Within OFR2, rhombohedral chromium(III) fluoride (No. 167) (remark: in its own antiferromagnetic order) is found to have a magnetic moment per atom of 0.00 μ_B/atom. monoclinic molybdenum sesquisulfide (No. 11) was studied in revPBE, where its magnetic moment per atom equals 0.00 μ_B/atom. beta-pyrochlore Os₂CsO₆ was studied in optB86b-vdW, where its magnetic moment per atom equals 0.00 μ_B/atom. CdI2-type cobalt(II) bromide was studied in BEEF-vdW (remark: in its own antiferromagnetic order), where its magnetic moment per atom equals 0.00 μ_B/atom. Within PBE+D3, layered perovskite distrontium ruthenate (No. 139) is found to have a magnetic moment per atom of 0.00 μ_B/atom. tetragonal cesium superoxide was studied in revPBE, where its magnetic moment per atom equals 0.33 μ_B/atom. Within B3LYP, helvite (Mn₄Be₃Si₃O₁₂S) (remark: in its own antiferromagnetic order) is found to have a magnetic moment per atom of 0.00 μ_B/atom. Within DFT-PBE, CeRu4Sb12 (Im-3) (remark: in its own antiferromagnetic order) is found to have a magnetic moment per atom of 0.00 μ_B/atom.